Simulation summary

| Crystal | Case | Theory | Remark | Result |
|---|---|---|---|---|
| the reaction cyclo[CCCCHCHCH]* → CCHCHCHCC* on Ir(111) | - | optB88-vdW//rev-vdW-DF2 | not checked against measurements | energy change of the surface reaction, each species adsorbed on its own -0.70 eV |
| hydroxylated m-ZrO2(-111) with 4.5 bridging OH/nm² | reaction Mo(PhEt)2 → Mo(PhEt)* + PhEt (Mo(PhEt)2 = bis(ethylbenzene)molybdenum), 1.33 nm² supercell | rev-vdW-DF2//r2SCAN+rVV10 | not checked against measurements | ΔE, separated reactants → separated products 0.10 eV |
| C2H4_ad → 2 CH2_ad on Mo(111) | - | r2SCAN+rVV10//rev-vdW-DF2 | not checked against measurements | energy change of the surface reaction, each species adsorbed on its own 0.21 eV |
| the reaction SiHF2* → SiHF* + F* on Ru/Si-terminated CsCl-type RuSi(110) | - | r2SCAN+rVV10//rev-vdW-DF2 | not checked against measurements | energy change of the surface reaction, each species adsorbed on its own 1.16 eV |
| the reaction CHCCCH2CHC* + O* → CHCCCHCHC* + OH* on Rh(211) | - | r2SCAN+rVV10//rev-vdW-DF2 | not checked against measurements; the slab's lower magnetic state isn't used | energy change of the surface reaction, each species adsorbed on its own -0.31 eV |
| clean W(110) surface | reaction SiMe2(C2H4CF3)(NMe2) → SiC6H13NF3* + CH3* (SiMe2(C2H4CF3)(NMe2) = (dimethylamino)dimethyl(3,3,3-trifluoropropyl)silane), 1.13 nm² supercell | RPBE//r2SCAN+rVV10 | not checked against measurements | E(adsorbed products) − E(separated reactants), with the surface annealed -0.50 eV |
| Ge(100)-(2×1), with one Cl on each dimer atom | etch step (*Ge)2(*GeCl)GeCl + Cl(g) → (*Ge)(*GeCl)GeCl2 + *Ge• (Cl• breaking the Ge-Ge back bond), 1.28 nm² cell | RPBE//r2SCAN+rVV10 | not checked against measurements; its electronic state is in doubt; without the halogen atom's spin-orbit coupling | minimum ΔE_rxn over the sites sampled (separated reactants → product) -0.89 eV |
| elementary step SiF3CH3* + * → CH3* + SiF3* on Si-terminated TiSi2(111) in the C54 phase | - | RPBE//rev-vdW-DF2 | not checked against measurements | energy change of the surface reaction, each species adsorbed on its own 0.43 eV |
| amorphous SiO2 with 4.1 OH per nm² | reaction O-H* + RuCpEt(CO)2 → O-RuEt(CO)2* + CpH (RuCpEt(CO)2 = dicarbonyl(cyclopentadienyl)(ethyl)ruthenium), 1.45 nm² cell | optB88-vdW//r2SCAN+rVV10 | not checked against measurements; one patch of a glass that a learned potential made; the reference surface relaxed to a lower form; the slab has a lower form | ΔE, separated reactants → adsorbed products -0.18 eV; ΔE, separated reactants → separated products 0.72 eV; energy of the separated products relative to the separated reactants, with surface annealing 0.57 eV; energy required to desorb the gaseous product 0.90 eV |
| amorphous Al2O3 with 7.2 OH per nm² | reaction [C6H5S]* + MoCl5 → Cl* + [C6H5S]MoCl4 at a full inhibitor layer of benzenethiol (bound by PhSH + OH* → C6H5S* + H2O; 2.7 per nm²), less one molecule per cell,, 1.11 nm² cell | optB88-vdW//r2SCAN+rVV10 | not checked against measurements; one patch of a glass that a learned potential made; the slab has a lower form | ΔE, separated reactants → adsorbed products -1.66 eV; ΔE, separated reactants → separated products -0.59 eV |
| reaction N2H4* → 2 NH2* on Mo/N-terminated β-Mo2N(001) | - | rev-vdW-DF2 | not checked against measurements | energy change of the surface reaction, each species adsorbed on its own -2.21 eV |
| amorphous silicon oxycarbide with 9% C and no H (modelled as Si42C10O64) | reaction Si-C + H2O → Si-OH + H-C of one molecule with one Si-C bond, at one 1.87 Å bond picked as typical, with the attacked Si bonded to 2 O and 2 C, and the leaving C to 4 Si at angles of 101°, 105° and 127° to the bond | PBE0-D3(BJ) on r2SCAN+rVV10 geometries | the same calculation in r2SCAN+rVV10 missed its lab check on reaction energies; the glass is a bond-switching model | reaction energy ΔE referenced to the isolated molecule and the bare glass, negative if favorable 1.52 eV |
| clean Si(001)-2×1 | reaction AsH3(g) → AsH2* + H* (dissociative adsorption; AsH2 goes to the Ga atom and H to the Si atom) at the two atoms of one dimer (bare Si and bare Ga), 2.36 nm² cell | HSE06-D3(BJ)//r2SCAN+rVV10 | not checked against measurements | reaction energy with the separated reactants as the zero of energy, to the product -1.81 eV |
| C2H2* + O* -> CHC* + OH* on Pt (111) | - | RPBE//rev-vdW-DF2 | not checked against measurements | energy change of the surface reaction, each species adsorbed on its own 0.69 eV |
| SiO2 (amorphous, Si:OH = 6:1, model formula Si36O75H6) | reaction Si-OH + H2 → Si-H + H2O of one molecule with one Si-OH bond, lowest value found among bonds of this type | PBE0-D3(BJ) on r2SCAN+rVV10 geometries | the same calculation in r2SCAN+rVV10 missed its lab check on reaction energies; the glass is a bond-switching model | final-state energy relative to the free reactant molecule and pristine glass (by-product in the gas phase, negative if exoergic) 0.84 eV |
| reaction MoF6* + Si* → MoF5* + SiF* on Si-terminated hexagonal MoSi2(10-11) | - | r2SCAN+rVV10//rev-vdW-DF2 | this method puts whole depositions too far uphill; the surface itself rearranges | energy change of the surface reaction, each species adsorbed on its own -1.00 eV |
| bare TiN(100) | reaction HfCl4 → HfCl4* (between the inhibitors) at a full inhibitor layer of acetylacetone (enol) (bound by Hacac → C5H7O2* + ½ H2; 3.4 per nm²), less one molecule per cell,, 1.78 nm² cell | optB88-vdW//r2SCAN+rVV10 | not checked against measurements | ΔE, separated reactants → adsorbed products -2.00 eV |
| otherwise clean Si(001)-2×1, with one Ge atom in the nearest like top site that isn't bonded to the site | reaction SiH3* → SiH2* + H* (decomposition of an adsorbed fragment; the group's H moves to a surface Si atom that is three or more bonds from its site, and its Si atom bonds to a surface Ge atom that is two bonds from its site) at the two atoms of one dimer (Si-SiH3 and Si-H), 2.36 nm² cell | r2SCAN+rVV10 | not checked against measurements | reaction energy, E(products) − E(reactants) -0.44 eV; ΔE to the best-site product found -0.91 eV |
| amorphous InGaZnO4 with 6.9 OH per nm² | reaction O-H* + O-Hf(NEtMe)3* → (O)2Hf(NEtMe)2* + HNEtMe (later ligand exchange; following O-H* + Hf(NEtMe)4 → O-Hf(NEtMe)3* + HNEtMe; the grafted Hf is bonded to two O of the surface), 1.16 nm² cell | HSE06-D3(BJ)//r2SCAN+rVV10 | not checked against measurements; one patch of a glass that a learned potential made | reaction energy to separated products at the most favourable site found 1.00 eV |
| AlCl* + H* → HCl* + Al* on RuAl(100) (Al termination) | - | RPBE//rev-vdW-DF2 | this method puts whole depositions too far uphill | energy change of the surface reaction, each species adsorbed on its own 1.58 eV |
| CNH2* dissociation to CNH* + H* on the NiSi(111) surface exposing both Ni and Si | - | rev-vdW-DF2 | not checked against measurements | energy change of the surface reaction, each species adsorbed on its own -0.24 eV |
| clean Ru(0001) surface | reaction [C4H9S]* + HfCp(OMe)3 → OMe* + [C4H9S]Hf(C5H5)(OMe)2 (HfCp(OMe)3 = (cyclopentadienyl)trimethoxohafnium) at a full inhibitor layer of butanethiol (bound by BuSH → C4H9S* + ½ H2; 5.7 per nm²), less one molecule per cell,, 1.57 nm² supercell | optB88-vdW//r2SCAN+rVV10 | not checked against measurements; the separated products may be too high | ΔE, separated reactants → separated products 2.01 eV |
| the reaction CFC(O)CCO* → CFCO* + CCO* on Cu(111) | - | RPBE//rev-vdW-DF2 | not checked against measurements | energy change of the surface reaction, each species adsorbed on its own 0.16 eV |
| reaction Ti(N(CH3)2)2(C2H5)Cl* + H* → Ti(N(CH3)2)2Cl* + C2H6* on Al-terminated γ-TiAl(110) | - | RPBE//rev-vdW-DF2 | this method puts whole depositions too far uphill | energy change of the surface reaction, each species adsorbed on its own -0.99 eV |